Simulation summary

MACE-MPA-0 (machine-learned potential) gives a 2D form of W6PS5Se6 (intermediate pair) a pairwise interaction energy ΔE_int (positive = repulsive) of 0.110 eV.
PBE+D3 predicts that a (11-20) slab of In3PAsSb (space group P3m1) (thickness t = 6.6 Å) (remark: doubtful: it includes the strain energy of another functional's geometry) has a specific surface energy of 0.62 J/m^2.
DFT (PBEsol) gives a (11-20)-oriented film of Ti (t ≈ 9 Å, outermost Ti atoms replaced with Al) a work function of 4.10 eV.
HSE06@PBE gives a (11-20) slab of BaCa2Sb2 (space group P-3m1) (thickness t = 10.2 Å) an E_vac − E_CBM of 2.21 eV.